Simulation summary

Task: estimate the r2SCAN result for tetragonal Pb<sub>2</sub>HfSnO<sub>6</sub> (#123) (at 5 GPa).
Answer: computed energy gap 3.04 eV

Task: estimate the r2SCAN result for Ga4C (P-43m) (at 6 GPa).
Answer: average volume per atom 14.8 Å³/atom

Q: What does PBE+D3(BJ) give for Nb2S3Se (P3m1) (+2% biaxial strain in the (0001) plane)?
A: The N(E) within ~0.2 eV of E<sub>F</sub> is 0.919 states/eV per atom, the E<sub>strained</sub> − E<sub>unstrained</sub> is 9.821 meV/atom and the mean biaxial stress (tension positive) is 4.163 GPa.

Task: estimate the PW91 result for monoclinic GeSiN<sub>2</sub>O (#9).
Answer: computed energy gap 3.68 eV

Task: estimate the HSE06@PBE result for tetragonal TeMoO<sub>6</sub> (#127).
Answer: computed energy gap 1.92 eV

Q: What does PBEsol give for trigonal In<sub>2</sub>AlAs<sub>2</sub>Sb (#156) (remark: doubtful)?
A: The arithmetic mean of the Voigt and Reuss shear moduli is 14.21 GPa, the E<sub>VRH</sub> is 39.16 GPa, the elastic constant C<sub>11</sub> is 72.19 GPa, the elastic constant C<sub>12</sub> is 55.65 GPa, the elastic constant C<sub>13</sub> is 31.11 GPa and the elastic constant C<sub>33</sub> is 103.2 GPa.

Task: estimate the r2SCAN result for tetragonal SnZrSe<sub>4</sub> (#82).
Answer: average volume per atom 32.9 Å³/atom

Task: estimate the PBE+D3(BJ) result for Al4AsSb3 (I-42m).
Answer: electron band mass 0.18 m_e